First-principles data

monoclinic HfO2, N–Sn complex (N_O–Sn_Hf), charge 0, spin 1/2, on the O site with 3 Hf at a mean 2.08 Å, about C1 symmetry, nucleus: O with 3 Hf at 2.04 to 2.15 Å, 2.75 Å from the atom with the most spin
functional: r²SCAN on HSE06 geometries
remark: this charge is never the stable one; in a test radical the isotropic part was over 25% off the all-electron value
Fermi contact hyperfine coupling a_iso of ¹⁷O: -15.7 MHz
A_dip(¹⁷O) (A∥ = A_iso + 2A_dip): -7.04 MHz